First-principles data

Crystal  Symmetry  Case  Method  Remark  Result
Ge  Ia-3  Al substituting for Ge, 1 in 32  PBEsol  -  ΔE_sub 0.06 eV
H1 Li1 O1  P4/nmm  atomically thin sheet, 2-layer-thick film  HSE06@PBE  -  electron affinity (EA) 0.86 eV
ordered YSc₀.₅In₀.₅N₂(100) surface  I4̄m2  thickness t = 7.2 Å  MACE-MPA-0 (machine-learned potential)  -  surface energy per unit area 0.97 J/m²
Au4 K1 Sn2  I4/mcm  Rb-for-K substitution, 1 in every 4 substituted  r2SCAN+rVV10  doubtful  density of states N(E) averaged over approximately EF ± 0.4 eV 0.329 states/eV per atom
ordered In₀.₅Ga₀.₅Se  R3m  atomically thin sheet, 2-layer-thick film  HSE06@PBE  -  computed smallest valence-to-conduction band gap at the same k-point 1.726 eV
γ-SnF₂(101) surface  -  thickness t = 8.6 Å  LDA  doubtful: it includes the strain energy of another functional's geometry  surface energy per unit area 0.23 J/m²
CsCl-type CsAu  -  -  HSE06@PBE  -  computed smallest valence-to-conduction band gap at the same k-point 1.974 eV
Cu1 In4 Mn1  I422  -  PBE  not the ground state  volume 20.6 Å^3/atom
La1 Y1(112̄0) surface  R3m  thickness t = 5.5 Å  PBE  -  mean distance to the closest neighbouring atom 3.481 Å; extent of the slab's atomic coordinates along the surface normal 3.747 Å; minimum atomic pair distance r_min 3.395 Å
beta-NaAlO₂(010) surface  -  thickness t = 7.1 Å  PET-OMat-S (machine-learned potential)  -  surface energy per unit area 1.38 J/m²
C1 Ge1 Si2(112̄0) surface  P3m1  thickness t = 5.3 Å  PBE  -  WF 5.11 eV
ordered BaZr₀.₅Ti₀.₅O₃  Fm3̄m  N-for-O substitution, 1 in every 24 substituted  r2SCAN  -  unit-cell edge length a 8.206 Å; mean distance between the dopant and its 2 nearest neighbours 2.079 Å; ΔV_atom/V_atom 0.557 %
C2 Ta1 Zr1  R3̄m  neutral Ta vacancy defect, relative to the pure elements, supercell of 28 atoms  MACE-MPA-0 (machine-learned potential)  -  formation enthalpy 6.16 eV
InGaAs2  P3m1  Zn substituting for Ga, under -1.5% of biaxial strain in the (0001) plane, 1 in 9  WC  doubtful: it includes the strain energy of another functional's geometry  ΔE_sub 0.60 eV
Au2 Lu1 Pt2 Zr1  Cm  -  r2SCAN  doubtful: it includes the strain energy of another functional's geometry  energy relative to the composition-weighted average of LuZrAu₄ and LuZrPt₄ in their C2/m forms -90.59 meV per atom
Hf3CN2  P21/m  -  optB88-vdW  doubtful: it includes the strain energy of another functional's geometry  E_f -1.81 eV atom⁻¹